* BaSrSn4O6 in Amm2: MACE-MPA-0 (machine-learned potential) V/N 20.6 Å3/atom
* Nb6Mo5Mn in Immm, (001) surface, 6.7 Å film: WC work function 4.34 eV
* RuCu2Al3 in P4/mmm, (101) surface, 14.2 Å film: PBEsol D(E) averaged from about 0.2 eV below to about 0.2 eV above E_F 0.338 states/eV per atom
* FeRuPd2Ni4B4 in Amm2: r2SCAN D(E) averaged from about 0.4 eV below to about 0.4 eV above E_F 0.677 states/eV per atom, spin polarization ratio near the Fermi energy -13.59 %, maximum local spin moment 2.870 μ_B, ΔH_mix relative to FePdNi2B2 (Fmm2) and RuPdNi2B2 (Fmm2) 3.288 meV/atom
* MgCdSTe in I212121, P substituting for S, 1 in 8: r2SCAN substitution energy E_sub 2.84 eV
* Mo2C (1 1 0) surface in Pbcn, thickness t = 3.7 Å: PBEsol surface energy per unit area 3.22 J m-2
* Cd5ZnS4Te2 in Pmm2: Stillinger-Weber (force field) polycrystalline shear modulus in the Voigt-Reuss-Hill approximation 32.35 GPa, Hill-averaged Young's modulus 82.06 GPa, highest zone-center phonon frequency of the computed cell 415.6 cm-1, Poisson's ratio from the Hill-averaged bulk and shear moduli 0.269, v_L (polycrystal) 4.419 km/s, transverse acoustic velocity v_T in polycrystalline form 2.486 km/s
* Al2AsBi (1 1 0) surface in I-42d, thickness t = 4.3 Å: rev-vdW-DF2 ionization potential 5.24 eV